Computed values

HSE06-D3(BJ) on r2SCAN+rVV10 geometries predicts that a ZrS₂-supported SnSSe layer (Se-Sn-S bottom to top) in the registry halfway between AbC AbC and AbC BcA (stacking order: bottom → top, anions: uppercase, in-plane lattices: strained to match) (remark: not checked against measurements; sensitive to the layer spacing, which this method didn't relax) has an energy relative to AbC AbC stacking of 29.70 meV per unit cell. DFT (r2SCAN) predicts that diffusion of interstitial niobium in Si₂Ti (Fddd) (axes labelled in order of increasing length, a to c) (remark: not checked against measurements) has an energy of the true interstitial above the lowest form, where it takes a host atom's site of 0.44 eV. ωB97M-V//ωB97X-D3(BJ) gives the gas-phase dissociative ionization e⁻ + V(NMe2)4 → V(NMe2)3 + NMe2⁺ (rearranged) + 2 e⁻ (remark: not checked against measurements) a thermochemical threshold energy at 0 K of 8.64 eV. PBE0-D3(BJ) on a saddle from the learned potential OrbMol-v2 gives the formation of MoH(CH₃)Br₄ from MoBr₄ and CH₄ by gas-phase oxidative addition (remark: not checked against measurements; DFT didn't confirm this saddle) a transition-state electronic energy relative to the separated reactants (triplet path) of 326.8 kJ/mol. HSE06 on r2SCAN geometries gives an In atom (bonded to 5 O and 1 H; to 5 O without the defect; 2.10 Å from the defect) at two interstitial H from a split H2 (charge 0; as one H on metal and a hydroxyl; the metals nearest to either H are Zn at 1.7 Å, In at 2.1 Å, Zn at 2.5 Å, Zn at 2.5 Å and In at 2.7 Å) in a-InGaZnO₄ obtained at a quenching rate of 270 K ps⁻¹ (remark: such values missed their lab check, which had only other elements; a learned potential made the glass) a quadrupole coupling C_Q of ¹¹⁵In of 205 MHz. r2SCAN ΔSCF on r2SCAN+rVV10 geometries gives a surface Cu atom (bonded to 11 Cu, and to Si of the adsorbate; 1.1 Å below the adsorbate-free surface's top heavy atom) beside the adsorbed product of the step SiH4 → SiH3* + H* on adsorbate-free Cu (110) facet (adsorption density 0.93 nm⁻²) (remark: its lab check passed, but had no case like this; the product may have lower forms) a core-level Cu 2p3/2 binding energy (from the Fermi level, calibrated to one measured line) of 933.04 eV, a core-level Cu 2p3/2 binding-energy shift (relative to the substrate's own line) of 0.23 eV, an initial-state part of the Cu 2p3/2 shift (relative to the substrate's own line) of 0.31 eV and a final-state (screening) part of the Cu 2p3/2 shift (relative to the substrate's own line) of -0.08 eV. ωB97M-V//ωB97X-D3(BJ) gives gaseous Y(OAc)3 (name: tris(acetato)yttrium) a O 2p share of the orbital emptied by vertical ionization of 96 % and a root-mean-square radius of the orbital emptied by vertical ionization of 2.6 Å. binary-encounter-Bethe (BEB) theory on G0W0 levels//ωB97X-D3(BJ) predicts that gaseous Ge(SiH3)4 (name: tetrakis(silyl)germane) (remark: not checked against measurements) has a total electron-impact ionization cross section at 70 eV of 22.7 Å², a total electron-impact ionization cross section at 100 eV of 20.7 Å², a total electron-impact ionization cross section at 200 eV of 15.0 Å², a total electron-impact ionization cross section at 500 eV of 8.19 Å² and a total electron-impact ionization cross section at 1000 eV of 4.81 Å². DFT (r2SCAN) gives an In atom (bonded to 5 O and 1 H; to 6 O without the defect; 2.11 Å from the defect) at an O vacancy holding two H (charge +2; as one H on metal and a hydroxyl; the missing O was bonded to 1 In and 2 Ga; nearest metals Ga at 1.9 Å, In at 2.1 Å, Ga at 2.5 Å, In at 3.1 Å and Ga at 3.5 Å) in amorphous In-Ga-Zn oxide (In:Ga:Zn = 2:3:1) (remark: not checked against measurements; a learned potential made the glass; without the cell's charged background, about 0.2 eV higher per unit of positive charge; with the core hole its sign may differ) an initial-state In 1s binding-energy shift (relative to its element's mean in the defect-free film) of 0.84 eV and an initial-state In 1s binding-energy shift (relative to the same atom without the defect) of 0.66 eV. hybrid DFT (HSE06) predicts that Sc_Mg-F_O in rock-salt MgO (charge 0, spin 1, about Cs symmetry, nucleus: Mg with 5 O at 2.03 to 2.14 Å, 2.93 Å from the atom with the most spin, mean of 2 alike) (remark: the ground state is unsure; the isotropic part lacks core polarization) has a principal ²⁵Mg hyperfine value (smallest in size) of -32.3 MHz, a principal ²⁵Mg hyperfine value (middle in size) of -32.5 MHz and a principal ²⁵Mg hyperfine value (largest in size) of -36.9 MHz. DFT-PBEsol gives diffusion of the interstitial F in bulk Al3Sc (remark: the same calculation in r2SCAN missed its lab check) a migration barrier of 0.50 eV. DFT (r2SCAN) gives defect complex of C_O and H near the interface of amorphous Al₂O₃ on amorphous InGaZn₄O₇ (in the amorphous InGaZn₄O₇, 1.9 Å away from interface 1) (remark: one site in one model; includes a wider rearrangement of the stack; not checked against measurements) a binding energy (positive if bound) relative to a free H atom (charge +3 before and after) of 2.40 eV, a binding energy (positive if bound) relative to a free H atom (charge +1 before and after) of 3.11 eV and a binding energy (positive if bound) relative to a free H atom (charge -1 before and after) of 2.68 eV.